Within r2SCAN, Sr2Ru2O7 in Cmc21 is found to have a magnetic moment per atom of 0.00 μB/atom.
Zn$_8$FeGa$_3$O$_9$N$_3$(010) in P1, #1 was studied in r2SCAN (remark: on the ZnO side of (010), O next to Zn, H to O), where its kinetic barrier to dissociation of surface-bound H$_2$O with the r2SCAN meta-GGA equals 0.02 eV, its r2SCAN final-state (FS) energy of H$_2$O split into neighbouring adsorbates equals -1.27 eV and its transition-state energy E$_{TS}$ for dissociative adsorption of H$_2$O (r²SCAN) equals -1.19 eV.
LiSrAl$_2$N$_3$ in P6$_3$/mmc, #194 was studied in DD-RSH-CAM with spin-orbit coupling, where its theoretical band gap equals 1.72 eV.
RaBe2As2 in I4/mmm was studied in r²SCANh, where its atomic volume equals 20.6 Å³/atom.